Q: What does r²SCAN give for the 99Ru Mössbauer spectrum of Y2Ru3Ga5 (Ibam)?
A: The average isomer shift relative to Ru metal is -0.36 mm/s.

Q: What does r²SCAN give for ruthenium-99 Mössbauer spectra of Ta4CrRu3 (P4/mmm)?
A: The average isomer shift relative to Ru metal is -0.01 mm/s.

Task: estimate the r²SCAN result for ruthenium-99 Mössbauer spectra of Sc4Ru5Al (P4/mmm).
Answer: average isomer shift relative to Ru metal -0.18 mm/s

Task: estimate the r²SCAN result for the 99Ru Mössbauer spectrum of MgZr4Ru5 (P4/mmm).
Answer: average isomer shift relative to Ru metal -0.13 mm/s

Q: What does r²SCAN give for ruthenium-99 Mössbauer spectra of Y3Ru4Si12 (Cmce)?
A: The average isomer shift relative to Ru metal is -0.28 mm/s.

Task: estimate the r²SCAN result for ruthenium-99 Mössbauer spectra of YTa2Ru3 (P4/mmm).
Answer: average isomer shift relative to Ru metal -0.03 mm/s

Q: What does r²SCAN give for ruthenium-99 Mössbauer spectra of ScHf2Ru4Al (R-3m)?
A: The average isomer shift relative to Ru metal is -0.21 mm/s.

Q: What does r²SCAN give for the 99Ru Mössbauer spectrum of NbRu6Al5 (Cmmm)?
A: The average isomer shift relative to Ru metal is -0.35 mm/s.

Q: What does r²SCAN give for ruthenium-99 Mössbauer spectra of Sr4CuRu3O12 (I4/mmm)?
A: The average isomer shift relative to Ru metal is -0.13 mm/s.

Task: estimate the r²SCAN result for ruthenium-99 Mössbauer spectra of V3Ru4Si (R-3m).
Answer: average isomer shift relative to Ru metal -0.11 mm/s

Q: What does r²SCAN give for ruthenium-99 Mössbauer spectra of Sc4Ru3Ag (P4/mmm)?
A: The average isomer shift relative to Ru metal is -0.09 mm/s.

Task: estimate the r²SCAN result for ruthenium-99 Mössbauer spectra of Hf4Ru5Sn (P4/mmm).
Answer: average isomer shift relative to Ru metal -0.25 mm/s

Task: estimate the r²SCAN result for ruthenium-99 Mössbauer spectra of Sc5Ru4Ir (P4/mmm).
Answer: average isomer shift relative to Ru metal -0.12 mm/s

Q: What does r²SCAN give for ruthenium-99 Mössbauer spectra of Sc5Ru4Cd (P4/mmm)?
A: The average isomer shift relative to Ru metal is -0.09 mm/s.

Task: estimate the r²SCAN result for ruthenium-99 Mössbauer spectra of Ru3Zn (P-6m2).
Answer: average isomer shift relative to Ru metal -0.01 mm/s

Task: estimate the r²SCAN result for ruthenium-99 Mössbauer spectra of Mn5Ru3 (Pmmm).
Answer: average isomer shift relative to Ru metal -0.14 mm/s

Task: estimate the r²SCAN result for ruthenium-99 Mössbauer spectra of Zr5Ru4Ir (P4/mmm).
Answer: average isomer shift relative to Ru metal -0.06 mm/s

Q: What does r²SCAN give for ruthenium-99 Mössbauer spectra of Sc4Ru3Ga (R-3m)?
A: The average isomer shift relative to Ru metal is -0.08 mm/s.

Task: estimate the r²SCAN result for ruthenium-99 Mössbauer spectra of Ru2AsP3 (Pm).
Answer: average isomer shift relative to Ru metal -0.28 mm/s

Task: estimate the r²SCAN result for ruthenium-99 Mössbauer spectra of Nb3Ru3Ir2 (Pmmm).
Answer: average isomer shift relative to Ru metal -0.02 mm/s

Task: estimate the r²SCAN result for the 99Ru Mössbauer spectrum of Sc6MgRu5 (Immm).
Answer: average isomer shift relative to Ru metal -0.10 mm/s

Task: estimate the r²SCAN result for ruthenium-99 Mössbauer spectra of ZrRu2 (P63/mmc).
Answer: average isomer shift relative to Ru metal 0.17 mm/s

Q: What does r²SCAN give for ruthenium-99 Mössbauer spectra of Sc2VRu5Si2 (P4/mbm)?
A: The average isomer shift relative to Ru metal is -0.21 mm/s.

Q: What does r²SCAN give for the 99Ru Mössbauer spectrum of Sc4MgRu5 (P4/mmm)?
A: The average isomer shift relative to Ru metal is -0.18 mm/s.